* ruthenium diselenide (RuSe2) (Pa-3, No. 205), at 300 K: r2SCAN frequency below which heat is carried (50%) 101 cm-1, frequency below which heat is carried (90%) 187 cm-1
* MgBeSe2 (I-42d, No. 122), at 600 K: r2SCAN frequency below which heat is carried (50%) 60 cm-1, frequency below which heat is carried (90%) 136 cm-1
* β-gallium monoselenide, at 300 K: r2SCAN+rVV10 frequency below which heat is carried (50%) 51 cm-1, frequency below which heat is carried (90%) 102 cm-1
* Zn2SnS4 (I-42m, No. 121), at 300 K: r2SCAN frequency below which heat is carried (50%) 41 cm-1, frequency below which heat is carried (90%) 80 cm-1
* NiGeO3 (R-3, No. 148), at 600 K: r2SCAN+U frequency below which heat is carried (50%) 91 cm-1, frequency below which heat is carried (90%) 228 cm-1
* AgCuGa2Te2Se2 (C2, No. 5), at 300 K: r2SCAN+rVV10 frequency below which heat is carried (50%) 26 cm-1, frequency below which heat is carried (90%) 79 cm-1
* MnScO3 (P63cm, No. 185), at 300 K: r2SCAN+U frequency below which heat is carried (50%) 87 cm-1, frequency below which heat is carried (90%) 213 cm-1
* lithium hypomanganate (Li3MnO4) (Pmn21, No. 31), at 600 K: r2SCAN+U frequency below which heat is carried (50%) 88 cm-1, frequency below which heat is carried (90%) 243 cm-1
* matlockite-type strontium bromide fluoride, at 300 K: r2SCAN frequency below which heat is carried (50%) 69 cm-1, frequency below which heat is carried (90%) 145 cm-1
* Nb2Al (P42/mnm, No. 136), at 300 K: r2SCAN frequency below which heat is carried (50%) 80 cm-1, frequency below which heat is carried (90%) 129 cm-1
* ν-dysprosium orthoborate, at 600 K: r2SCAN frequency below which heat is carried (50%) 62 cm-1, frequency below which heat is carried (90%) 244 cm-1
* CeVO4Cl (C2/m, No. 12), at 600 K: r2SCAN frequency below which heat is carried (50%) 54 cm-1, frequency below which heat is carried (90%) 434 cm-1
* germanium monophosphide (GeP) (R-3m, No. 166), at 300 K: r2SCAN+rVV10 frequency below which heat is carried (50%) 69 cm-1, frequency below which heat is carried (90%) 143 cm-1
* Ba2SrB6O12 (R-3c, No. 167), at 300 K: r2SCAN frequency below which heat is carried (50%) 46 cm-1, frequency below which heat is carried (90%) 91 cm-1
* NiPtO4 (Cmmm, No. 65), at 300 K: r2SCAN+U frequency below which heat is carried (50%) 110 cm-1, frequency below which heat is carried (90%) 203 cm-1
* Rh2UO6 (P42/mnm, No. 136), at 600 K: r2SCAN frequency below which heat is carried (50%) 74 cm-1, frequency below which heat is carried (90%) 200 cm-1
* AgIn5S8 (P-42m, No. 111), at 300 K: r2SCAN+rVV10 frequency below which heat is carried (50%) 32 cm-1, frequency below which heat is carried (90%) 87 cm-1
* Sm4O4Se3 (Amm2, No. 38), at 300 K: r2SCAN frequency below which heat is carried (50%) 54 cm-1, frequency below which heat is carried (90%) 182 cm-1
* K4MnMo4O15 (P-3), at 300 K: r2SCAN+U frequency below which heat is carried (50%) 34 cm-1, frequency below which heat is carried (90%) 141 cm-1
* GaOF (P41212, No. 92), at 300 K: r2SCAN frequency below which heat is carried (50%) 72 cm-1, frequency below which heat is carried (90%) 197 cm-1
* Sr3FeN3 (P63/m), at 300 K: r2SCAN frequency below which heat is carried (50%) 44 cm-1, frequency below which heat is carried (90%) 118 cm-1
* Sr2SiTe2S2 (P21/m, No. 11), at 300 K: r2SCAN+rVV10 frequency below which heat is carried (50%) 32 cm-1, frequency below which heat is carried (90%) 123 cm-1
* Cu3AsS4 (P-43m, No. 215), at 300 K: r2SCAN frequency below which heat is carried (50%) 49 cm-1, frequency below which heat is carried (90%) 105 cm-1
* SrCuScTe2Se (Cmcm), at 600 K: r2SCAN+rVV10 frequency below which heat is carried (50%) 42 cm-1, frequency below which heat is carried (90%) 118 cm-1
* LiYbF4 (I41/a), at 300 K: r2SCAN frequency below which heat is carried (50%) 46 cm-1, frequency below which heat is carried (90%) 171 cm-1
* Sr3SeS2 (P-3m1), at 600 K: r2SCAN+rVV10 frequency below which heat is carried (50%) 67 cm-1, frequency below which heat is carried (90%) 122 cm-1
* Tm(SeO3)Cl (Pnma), at 300 K: r2SCAN frequency below which heat is carried (50%) 45 cm-1, frequency below which heat is carried (90%) 142 cm-1
* Ga2Te2S (Cc, No. 9), at 300 K: r2SCAN+rVV10 frequency below which heat is carried (50%) 26 cm-1, frequency below which heat is carried (90%) 74 cm-1
* Ba2SrF6 (Immm, No. 71), at 300 K: r2SCAN frequency below which heat is carried (50%) 46 cm-1, frequency below which heat is carried (90%) 120 cm-1
* K3CeY2Se6 (C2/m, No. 12), at 600 K: r2SCAN+rVV10 frequency below which heat is carried (50%) 60 cm-1, frequency below which heat is carried (90%) 126 cm-1
* La2Te4SeS (Amm2), at 600 K: r2SCAN+rVV10 frequency below which heat is carried (50%) 65 cm-1, frequency below which heat is carried (90%) 117 cm-1
* CuAuAl2O4 (P-6m2, No. 187), at 300 K: r2SCAN frequency below which heat is carried (50%) 127 cm-1, frequency below which heat is carried (90%) 385 cm-1